Computed values

[HISS+SOC] Nb-Ru-Zn compound NbRuZn2 [P4/mmm]: volume per atom = 15 Å^3/atom